When the reaction Pt(CH3)(Cp)* → Pt(CH3)* + (Cp)* on Si-terminated PtSi(011) (axes b < a < c) is calculated with rev-vdW-DF2, the Pt-C bond length in the transition state (breaking bond) is 2.54 Å, the imaginary frequency of the transition state (magnitude, rigid slab) is 133 cm-1, the net Bader charge of the adsorbate at the transition state is -1.33 e and the ZPE(TS) − ZPE(reactant state) is -0.08 eV.

We ran rev-vdW-DF2 on the reaction Pt(MeCp)(CH3)* → Pt(CH3)* + (MeCp)* on Pt(111) and found that its Pt-C bond length in the transition state (breaking bond) is 2.49 Å, its imaginary frequency of the transition state (magnitude, rigid slab) is 90 cm-1, its net Bader charge of the adsorbate at the transition state is 0.17 e and its ZPE(TS) − ZPE(reactant state) is -0.05 eV.